First-principles data

compound, theory, remark, result, measured
PdSi/ZnTe(001) contact, r2SCAN with HSE06 band edges, this method failed a lab check: a barrier's change between two contacts on one III–V crystal; this method failed a lab check: a barrier's change between two nitrides or other such compounds on Si or Ge, n-type barrier height 1.18 eV; p-type barrier height 0.78 eV, -
GaSb(110) [F-43m]/SiC(110) [F-43m] interface, r2SCAN+rVV10, -, separation work 1.50 J/m^2; shortest nearest-neighbour distance across the interface 2.07 angstrom; interface dipole (ID) -0.31 eV, -
Nb/In2AsP(110) contact, r2SCAN, -, interface energy E_int -0.42 J/m^2, -
"largely disordered LuW/amorphous HfO2, with 7 interfacial O atoms per nm²", r2SCAN, a learned potential made the glass, work function of the metal surface exposed by separating the interface 3.615 eV, -
WN/Si(001) contact, r2SCAN, -, interface energy E_int -1.77 J/m^2, -
K(110) coating on Pb-ended PbTiO3(100) (tetragonal perovskite structure), r2SCAN+rVV10, -, interfacial spacing d 2.48 angstrom, -
crystalline Ni3W on amorphous ZrO2 with 2 O/nm² between them, r2SCAN with HSE06 band edges, a learned potential made the glass; doubtful, p-type barrier height 3.573 eV, -
amorphous Ta0.9La0.1O2.4/MoS2 monolayer insulator-semiconductor interface, r2SCAN with hybrid band edges, a learned potential made the glass; this method failed its lab check, electron barrier height 1.237 eV; hole barrier height 2.247 eV, -
2L 3R-MoS2, r2SCAN+rVV10, -, normal stiffness Kn 68.2 GPa/nm; in-plane interlayer spring constant per unit area (k∥) 24.2 GPa/nm; vertical separation Δz from the lower layer's top atom to the upper layer's bottom atom 3.106 angstrom, -
LaScO3(001) [Pnma]/NiFe2O4(100) [Imma] [spinel (110)] interface, r2SCAN+rVV10, -, separation work 2.59 J/m^2; shortest nearest-neighbour distance across the interface 1.89 angstrom; interface dipole (ID) -1.51 eV, -
F-43m TiCoSb(110) on Pnma LaYO3(100), r2SCAN+rVV10 with HSE06 band edges, -, valence band lineup (TiCoSb measured from LaYO3) 3.12 eV; conduction band lineup (TiCoSb measured from LaYO3) -1.84 eV, -
"Fm-3m HfO2(111), distorted by relaxation, on I41/amd Mo2N(001)", r2SCAN+rVV10, this method missed its lab check, bulk static dielectric constant of the film material along the film normal 31.9; bulk electronic dielectric constant of the film material normal to the interface 4.93, -
InGaAs2(100) [P-4m2] [zincblende (110)] grown on Ca2Ta2O7(110) [Fd-3m], r2SCAN+rVV10 with HSE06 band edges, -, valence band lineup (InGaAs2 measured from Ca2Ta2O7) 2.57 eV; conduction band lineup (InGaAs2 measured from Ca2Ta2O7) -0.58 eV, -
Na/InP(110) contact, r2SCAN, -, interface energy E_int -0.60 J/m^2, -
Er/Cd2SeTe(001) contact, r2SCAN, -, interface energy E_int -2.79 J/m^2, -
"I-42d CuInSe2(103) on I-42d CuInS2(103), fit 3", r2SCAN+rVV10 with dielectric-dependent hybrid r2SCAN band edges, not checked against measurements, valence band lineup (CuInSe2 measured from CuInS2) 0.12 eV; conduction band lineup (CuInSe2 measured from CuInS2) -0.26 eV, "the interface of CuInS2 with CuInSe2: valence band offset = 0.87 eV (in size, core-level XPS)"